monoclinic K₂Ag₄In₃(001) surface (space group No. 12) | the study of adsorption in BEEF-vdW (on RPBE's structures) | spread of the adsorption energy of H over BEEF-vdW's ensemble: 0.05 eV | spread of the adsorption energy of Cl over BEEF-vdW's ensemble: 0.29 eV | spread of the adsorption energy of H less that of Cl over BEEF-vdW's ensemble: 0.29 eV